First-principles data

Compound & Symmetry & Functional & Lightness (L*) & Color coordinate a* & Color parameter b* & CIELAB chroma \\
\hline
rock-salt EuSe & Fm-3m & r2SCAN+rVV10 & 47 & 0.00 & -4 & 4 \\
GaRu$_4$Zr$_5$ & P4/mmm & r²SCAN & 78 & 2 & 3 & 3 \\
GaPd$_6$Fe & P4/mmm & r²SCAN & 85 & -1 & 1 & 2 \\
Ga$_3$AgY$_2$ & Fmmm & r²SCAN & 73 & 5 & 0.00 & 5 \\
TiPd4Pt3 & Immm & r²SCAN & 86 & 2 & 1 & 2 \\
Ga$_3$PdNb$_2$ & P6$_3$/mmc & r²SCAN & 78 & -1 & 2 & 3 \\
Sr3AgIn & Cmcm & r²SCAN & 77 & 12 & 6 & 14 \\
Ca4Pt & I41/amd & r²SCAN & 86 & 2 & 10 & 11 \\
Ga$_4$AgIrY$_2$ & Amm2 & r²SCAN & 76 & 0.00 & 5 & 5 \\
PdLa$_4$ & I4/m & r²SCAN & 84 & -1 & 6 & 6 \\
Au$_6$CuCr & P4/mmm & r²SCAN & 81 & 7 & 7 & 10 \\
Fe$_4$MnNb & F-43m & r²SCAN & 82 & 1 & 7 & 8 \\
SnSrAs & P4/nmm & r2SCAN+rVV10 & 71 & 0.00 & 13 & 13 \\
PtRh$_5$Sc$_6$ & Cmmm & r²SCAN & 73 & 8 & 22 & 23 \\
CuThAsO & P4/nmm & r²SCAN & 72 & -1 & -2 & 2 \\
NbRu3Al2 & P4/mmm & r²SCAN & 78 & -2 & 2 & 3 \\
Au$_5$GeSb$_4$ & I4/mmm & r²SCAN & 91 & 1 & -1 & 2 \\
Zn$_2$SrSi$_2$ & P4/nmm & r²SCAN & 74 & -1 & -8 & 8 \\
Rh$_9$WNb$_2$ & P4/mmm & r²SCAN & 85 & -1 & -3 & 3 \\
Ir$_3$YSi$_2$ & Imma & r²SCAN & 75 & -3 & -1 & 4 \\
Mn$_4$Ti$_5$Mg & P4/mmm & r²SCAN & 78 & -1 & 1 & 1 \\
Al$_5$Ni$_2$Sc & Immm & r²SCAN & 83 & -1 & 5 & 5 \\
CuAgAuZn3 & P21/m & r²SCAN & 90 & 1 & 6 & 7 \\
Ga$_2$SrSi$_2$ & P-3m1 & r²SCAN & 73 & 5 & -10 & 11 \\